DFT results

[PBE] AlGaTl4Sb6 (Pm): energy of formation = 0.06 eV/atom
[PW91] VTaO5 (Pm): energy of formation = -2.59 eV/atom
[r²SCAN] IrCaBa2O6 (Fm-3m), +2.4% uniaxial strain parallel to [001] (remark: not the ground state): computed band gap = 0.00 eV
[PET-OMat-S (machine-learned potential)] SnSi3O8 (C2/m), +1% uniaxial strain parallel to [010]: volume = 9.1 Å³/atom